Within r2SCAN ΔSCF on r2SCAN+rVV10 geometries, an O atom (bonded to C and Ti, and to Mg of the surface; one of 4 alike) of intact adsorbed Ti(OiPr)4 on clean (100)-oriented MgO surface (coverage 0.57 per nm²) (remark: not checked against measurements) is found to have an O 1s core-level shift (CLS) vs. O bonded to C and Ti in gas-phase Ti(OiPr)4 of -0.85 eV, an initial-state part of the O 1s shift (relative to O bonded to C and Ti in gaseous Ti(OiPr)4) of -0.07 eV and a final-state (screening) part of the O 1s shift (relative to O bonded to C and Ti in gaseous Ti(OiPr)4) of -0.78 eV. Substitutional sulfur adjacent to substitutional bismuth in elemental silicon-I (net spin 0 μB at charge +1 and 1 μB at charge 0) was studied in hybrid DFT (HSE06) (remark: it has rearranged away from the named sites; such energies were too low in their lab check), where its vertical emission energy for radiative capture of an electron by the defect in charge state +1 equals 0.06 eV, its E_opt (vertical), electron photoionization to the conduction band from charge 0 equals 0.13 eV, its vertical transition energy for radiative hole capture, initial charge state 0 equals 1.01 eV and its vertical optical ionization energy, hole to the valence band, initial charge state +1 equals 1.07 eV. An F atom (in F4H3N2W; bonded to W) of the adsorbed product of the step O-WF5* + N2H4 → O-WF4(NHNH2)* + HF (earlier: WF6 binds at O-H and loses F as HF) on α-cristobalite SiO2(101) with 4.9 single silanols per nm² (coverage 0.61 per nm²) was studied in PBEsol ΔSCF on r2SCAN+rVV10 geometries (remark: its lab check passed, but had no case like this; the product may have lower forms; less sure, as electrons probably drifted into a level that the hole pulls down), where its F 1s core ionization energy (relative to the vacuum level of the surface with no adsorbate, calibrated using one experimental peak) equals 691.14 eV. The recoil ejection of MoH from the surface of initially bare Mo(110), then modified (added H: 7.2 per nm²) (kick along the outward normal to the group MoH as a whole with ligands that it shared with its neighbours, which has 10 Mo-Mo, 1 Mo-H and 2 H-Mo bonds to the surface and whose Mo lies 1.11 Å below the highest atom, 0.84 nm² cell at 0 K) was studied in r2SCAN+rVV10 on r2SCAN geometries (remark: the same calculation in r2SCAN missed its lab check on differences between elements' cohesive energies), where its energy cost of removing a neutral MoH group with both fragment and surface held rigid equals 9.20 eV. Within r2SCAN on HSE06 geometries, Mg on Al's site next to interstitial H in theta-Al2O3 (C2/m) (charge +1, spin 1/2, on the Al site with 6 O at a mean 1.93 Å, about C1 symmetry, nucleus: O with 3 Al at 1.77 to 1.87 Å, 2.63 Å from the atom with the most spin) (remark: HSE06, which gave the structure, may spread the hole too far; in a test radical the isotropic part was over 25% off the all-electron value) is found to have an isotropic ¹⁷O HFCC of -12.7 MHz and an anisotropic ¹⁷O hyperfine coupling constant b (A∥ = a + 2b) of -12.7 MHz. A C atom (bonded to 3 H and Al) of intact adsorbed AlMeCl2 on H/Ru(0001) (1 ML, fcc hollow) (coverage 0.99 per nm²) was studied in PBEsol ΔSCF on r2SCAN+rVV10 geometries (remark: not checked against measurements), where its core-level C 1s binding-energy shift (relative to C bonded to 3 H and Al in gaseous AlMeCl2, after adding the adsorbate-free surface's work function) equals -2.79 eV. a single Al adatom at a B step (with a triangular microfacet), with Zn in every second site of its edge, of Al(111) was studied in transition-state theory on RPBE with r2SCAN+rVV10's prefactor (remark: the same calculation in r2SCAN+rVV10 missed its lab check on barriers; the adatom is metastable, as it's lower once it enters or rearranges the surface; the added element's arrangement is assumed; only a scale, as the barrier is under 3 kT), where its per-path rate constant for adatom hopping on the terrace at 25 °C equals 2.4e+12 s⁻¹, its per-path rate constant for adatom hopping on the terrace at 100 °C equals 2.6e+12 s⁻¹, its per-path rate constant for adatom hopping on the terrace at 250 °C equals 2.8e+12 s⁻¹ and its per-path rate constant for adatom hopping on the terrace at 400 °C equals 2.9e+12 s⁻¹. the gas-phase dissociative electron attachment e⁻ + BCl2(StBu) → BCl(StBu) + Cl⁻ was studied in CCSD(T)//ωB97X-D3(BJ) (remark: not checked against measurements), where its thermodynamic threshold energy at 0 K equals 1.38 eV. Within DD-PBE0 on HSE06 geometries, the nitrogen vacancy adjacent to sulfur substituting for nitrogen in wurtzite aluminium nitride (#186) (charge -1, spin 1/2, about C1 symmetry, nucleus: N with 4 Al at 1.86 to 1.97 Å, 4.7 Å from the atom with the most spin) is found to have an isotropic hyperfine parameter A_iso of ¹⁴N of 22.2 MHz, an axial part b of the ¹⁴N hyperfine interaction (A∥ = a_iso + 2b) of 1.72 MHz, a ¹⁴N quadrupole coupling constant e²qQ/h of -0.43 MHz and an atomic spin population (Voronoi partitioning) of 0.041 electrons. the reaction Ni(Me-amd)2* → Ni(Me-amd)* + Me-amd* on Al/Ni-terminated NiAl(110) precovered with 5.5 C2H5 per nm² (1.64 nm² cell, Me-amd: N,N'-dimethylacetamidinate) was studied in harmonic transition-state theory on RPBE//rev-vdW-DF2 (remark: the barrier may be far too high, as the path may not begin at the reactant's lowest pose; counts from the reactant's rearranged layer; the top may be too high, as its layer is in a higher form than the reactant's; the search may have missed a lower arrangement of the layer; the barrier may be far too high, as the top wasn't joined to the reactant; getting through the layer probably has a higher barrier; no saddle, as the path falls straight to the products; may be too fast, as any rise to the separated fragments isn't counted), where its base-10 logarithm of the reaction probability per incident gas molecule at 300 °C, if not blocked by the layer equals -52.3. An S atom (in FS; bonded to F, and to 2 Ti of the surface) of reacted SF4 (split into FS (on Ti) and 3 × F (on Ti)) on clean (100)-oriented TiN surface (coverage 0.86 per nm²) was studied in PBEsol ΔSCF on r2SCAN+rVV10 geometries (remark: not checked against measurements; other products may be lower), where its S 2p3/2 BE shift from S with 4 bonded F neighbors in SF₄ vapor (WF of the adsorbate-free surface added) equals -11.41 eV. A C atom (bonded to 3 H and N; C-N 1.46 Å; one of 2 alike) of intact adsorbed Hf(NEtMe)4 on amorphous InGaZnO4 with 6.9 OH per nm² (coverage 0.43 per nm²) was studied in r2SCAN+rVV10 (remark: one small patch, and a learned potential made the glass; the surface is metastable, as it has a lower form; at best metastable, as a reacted form is lower), where its shortest C-H bond distance equals 1.09 Å, its longest C–H bond length equals 1.10 Å and its Δz above the uppermost heavy atom of the adsorbate-free surface equals 0.0 Å. Diffusion of interstitial chromium in hexagonal germanium(IV) oxide (path: the lowest for long-range travel along one line, charge +3) was studied in hybrid DFT (HSE06) (remark: a rival form or path lies close; the supercell may bias an open shell's anisotropy; not checked against measurements), where its lowest eigenvalue of the saddle-point elastic dipole tensor relative to the orientation-averaged ground state (positive for lattice expansion) equals 1.4 eV, its intermediate principal component of the activation elastic dipole, saddle point minus orientation-averaged ground state (positive if it expands the crystal) equals 2.2 eV and its ΔP_max, largest principal elastic dipole of the transition state after subtracting the orientation-averaged ground-state dipole (positive for dilatation of the crystal) equals 3.1 eV. A surface Hf atom (bonded to 5 O, and to O of the adsorbate; 1.9 Å below the adsorbate-free surface's top heavy atom) beside reacted H2O (split into OH (on Hf) and H (on O)) on bare amorphous HfO2 (coverage 0.84 per nm²) was studied in HSE06 ΔSCF on r2SCAN+rVV10 geometries (remark: its lab check passed, but had no case like this; one small patch, and a learned potential made the glass; its calibration, in a metal, may not carry over; other products may be lower; less sure for a transition metal in a compound), where its Hf 4f7/2 core ionization energy (relative to the vacuum level of the surface with no adsorbate, calibrated using one experimental peak) equals 21.66 eV. polar orthorhombic (Pca21) ZrO2 with Ge on 6.25% of the cation sites and Ti on 6.25% of the cation sites (stress-free, one quasi-random Zr28Ge2Ti2O64 cell, uniform polarization reversal with oxygen crossing the cation planes, through Pbcm) was studied in DFT (LDA) (remark: the same calculation in r2SCAN+rVV10 missed its lab check; the polar phase is strongly distorted; real films switch at far lower fields), where its intrinsic switching field from the maximum slope of the energy path, forward equals 15.4 MV/cm and its intrinsic coercive field from max. dE/dP along the path, backward switching equals 13.8 MV/cm. the reaction CHCHO* → CHCO* + H* on Ir(100) was studied in rev-vdW-DF2 (remark: the saddle has no imaginary mode on a rigid slab; the saddle is mainly another motion than the bond's breaking), where its r(C···H) of the scissile bond in the transition structure equals 1.14 Å, its net atomic Bader charges summed over the adsorbate in the transition state equals -0.52 e and its ZPE difference between transition state and initial state equals -0.08 eV. Within one-shot HSE06 on r2SCAN+rVV10 orbitals and geometries, I41/amd TiO₂ (anatase) as a freestanding (101) slab 6 cation layers thick (2×1 cell, bare, doped with 2 La for Ti and 1 O vacancy per 39 Å² cell, dopants in the middle layers) (remark: not checked against measurements) is found to have a solution energy (taking up hexagonal La2O3 and giving off rutile TiO2) of 0.443 eV per La. the reaction of H₃O⁺(aq) with the GeO₂ model cluster Ge(OH)₃-OGe(OH)₃ that hydrolyzes the Ge–O bond (1 further explicit water, etchant at 1 mol/L, associative path) was studied in ωB97M-V/SMD//B3LYP-D4 (remark: this method missed its lab check; the change with temperature is unreliable; with so few waters the barrier may be far off), where its largest free energy barrier at 80 °C measured from the reactants or any preceding minimum equals 60.2 kJ mol⁻¹, its common logarithm of the transition-state theory (TST) rate per bond per second in 1 molar etchant at 80 °C equals 4.0, its largest free energy barrier at 160 °C measured from the reactants or any preceding minimum equals 74.3 kJ mol⁻¹ and its common logarithm of the transition-state theory (TST) rate per bond per second in 1 molar etchant at 160 °C equals 4.0. An O atom (bonded to 3 Ga; 3.17 Å from the defect) at an O vacancy (charge 0; the missing O was bonded to 2 Ga and 1 Zn; nearest metals Ga at 1.5 Å, Ga at 1.7 Å, Zn at 2.6 Å, Zn at 3.2 Å and Ga at 3.6 Å) in a-GaZnO (Ga:Zn = 2:1) was studied in LAK on r2SCAN geometries (remark: such values missed their lab check; a learned potential made the glass; the sign means little, as η is near 1), where its C_Q(¹⁷O) equals -5.08 MHz. Within rev-vdW-DF2 with spin-orbit coupling, a parallel bilayer of MgCl2 on SnS2 in AbC AbC stacking (sites lettered from the bottom, anions in capitals, strained to a common lattice) (remark: not checked against measurements) is found to have a VBM with respect to the top-side vacuum level (at 0.28 of the way from Γ to M) of -6.791 eV, a wavefunction weight on layer 1 from the bottom at the valence band edge Ev of 100 %, a wavefunction weight on layer 2 from the bottom at the valence band edge Ev of 0.00 %, an E_CBM(M) − E_vac (top side) of -5.303 eV, a layer 1 contribution to the CBM (layers counted from the bottom) of 99 % and a layer 2 contribution to the CBM (layers counted from the bottom) of 1 %. The etch step F2(g) → F (on the site's neighbour Ge) + F (on the site's own Ge), with the surface's Ge-Ge (the named bond) parted (the first reaction of F2 near the Ge-Ge chain bond of (*Ge)(*GeH)2GeF) on H-terminated Ge(110) (one H per surface Ge atom) (1.36 nm² cell) was studied in r2SCAN+rVV10, where its change in outward dipole moment per cell from the initial surface to the adsorbed products equals -0.11 e Å. An O atom (neighbours Ga at 1.90 Å (which has 4 O), Zn at 2.04 Å (4 O), Zn at 2.19 Å (4 O), In at 2.21 Å (5 O); 2.19 Å from the defect) at an O vacancy (charge 0; the missing O was bonded to 3 In and 1 Zn; nearest metals In at 2.2 Å, In at 2.3 Å, Zn at 2.4 Å, Zn at 3.2 Å and Zn at 3.2 Å) in amorphous In-Ga-Zn-O (In:Ga:Zn = 2:1:3) was studied in LAK with a full core hole on r2SCAN geometries (remark: such values missed their lab check; a learned potential made the glass; it may ionize in a larger cell; includes a lasting rearrangement of the glass), where its shift in the O K-edge absorption threshold with respect to the same atom without the defect equals 0.06 eV and its O K-edge XANES centroid shift (same atom, with defect minus without) equals -0.32 eV. Within DD-PBE0 on HSE06 geometries, an oxygen interstitial adjacent to germanium substituting for gallium in monoclinic gallium sesquioxide (charge 0, spin 1/2, on the Ga site with 4 O at a mean 1.84 Å, about C1 symmetry, nucleus: O with 1 Ge at 1.80 Å and 2 Ga at 1.92 to 1.94 Å, 2.47 Å from the atom with the most spin) (remark: this charge is never the stable one) is found to have an isotropic ¹⁷O HFCC of -9.88 MHz, an anisotropic ¹⁷O hyperfine coupling constant b (A∥ = a + 2b) of -5.14 MHz, an oxygen-17 quadrupole coupling constant (QCC) of 6.45 MHz and an atomic spin population (Voronoi partitioning) of 0.026 electrons. Within r2SCAN ΔSCF on HSE06 geometries, an O atom (bonded to 1 Si at 1.64 Å and 2 Hf at 2.26 to 2.39 Å; 3.0 Å from the defect's centre; 1.4 Å into the amorphous HfO2 from the interface) at an O vacancy with added F (charge +1; 0.5 Å into the amorphous HfO2 from the interface) in a stack of Si(001)–HfO₂ interface (remark: atoms' shifts narrowly missed their lab check; one small model of the interface) is found to have an O 1s XPS peak shift toward higher binding energy from the average position inside the amorphous HfO₂ before the defect is introduced of 0.64 eV. tetragonal NbAl₃ (niobium trialuminide) (#139) (D022 structure, in shear on (001) along [010], other stresses relaxed) was studied in RPBE, where its shear force per unit deformed area at 21% shear strain equals 15.9 GPa. SiIOC(CH3)(CHC(CH3)(O)) adsorbed on Ni/Si-terminated NiSi(010) (axes b < a < c) was studied in rev-vdW-DF2, where its r_max(C–O), adsorbate-internal bonds equals 1.54 Å, its adsorbate O–Si bond length equals 1.96 Å and its adsorbate Si–I bond length equals 2.51 Å. Vacancy-mediated zirconium diffusion in hexagonal TaN (tantalum(III) nitride) (#189) (on Ta's site, paired with a vacancy of Ta) was studied in DFT (r2SCAN) (remark: this method missed its lab check; may not be converged with the cell's size), where its diffusion activation energy at constant vacancy concentration equals 3.78 eV. A primary B recoil in cubic BN (boron nitride) (#216) (bonded to 4 N, 184-atom cell at 0 K, kicked about 3° off [-1-1-1], 68° from pointing at a bonded neighbour, on a line that passes 0.2 Å from the N atom 4.7 Å ahead, one trajectory after a recoil of 61.6 eV) was studied in r2SCAN molecular dynamics, where its PKA kinetic energy at t = 2.04 fs equals 57.43 eV, its PKA kinetic energy at t = 3.07 fs equals 53.99 eV, its PKA kinetic energy at t = 4.5 fs equals 48.55 eV, its PKA kinetic energy at t = 6.78 fs equals 41.37 eV, its PKA kinetic energy at t = 10.09 fs equals 39.00 eV and its PKA kinetic energy at t = 15 fs equals 0.44 eV. gaseous V(NtBu)Cl3 (name: (tert-butylimido)trichlorovanadium) was studied in ωB97X-D3(BJ), where its V–N distance equals 1.568 Å, its distance from the vanadium centre to a ligand chlorine atom equals 2.153 Å, its ∠Cl–V–Cl equals 113 deg and its θ(Cl–V–N) equals 106 deg. An O atom (bonded to 2 In, 1 Ga and 1 Zn; 2.58 Å from the defect) at an O vacancy holding one H (charge -1; as H on metal; the missing O was bonded to 1 In, 2 Ga and 1 Zn; nearest metals Ga at 1.8 Å, In at 1.9 Å, Ga at 2.3 Å, Zn at 2.3 Å and Ga at 3.5 Å) in amorphous In-Ga-Zn-O (In:Ga:Zn = 3:2:1) was studied in LAK on r2SCAN geometries (remark: such values missed their lab check; a learned potential made the glass; metals trap two of the electrons, and in HSE06 such forms are almost never as stable as charge +1), where its C_Q(¹⁷O) equals -1.97 MHz. Hydrogen in an interstitial position adjacent to scandium substituting for hafnium in ordered Hf₀.₅Zr₀.₅O₂ (#7) (polar orthorhombic phase, Hf and Zr in alternate (001) planes, charge +1, spin 1/2, about C1 symmetry, nucleus: Sc with 7 O at 2.05 to 2.32 Å and 1 H at 2.28 Å, part of the defect, 2.15 Å from the atom with the most spin) was studied in PBEsol on HSE06 geometries (remark: transition-metal guests' couplings missed their lab check), where its a_iso(⁴⁵Sc) equals -10.8 MHz and its ⁴⁵Sc dipolar hyperfine coupling constant T (A∥ = a_iso + 2T) equals -0.32 MHz. As on Te's site next to In on Cd's site in zinc-blende CdTe (F-43m) (charge 0, atom: Cd with 1 As at 2.62 Å and 3 Te at 2.87 to 2.88 Å, 2.6 Å from the defect) was studied in r2SCAN ΔSCF (remark: such values missed their lab check, which had only other elements), where its ΔBE(Cd 3d) vs. defect-free bulk equals -0.24 eV, its Cd 3d BE shift due to initial-state effects, relative to the perfect lattice equals -0.20 eV and its final-state relaxation contribution to the Cd 3d BE shift from the perfect-lattice value equals -0.04 eV.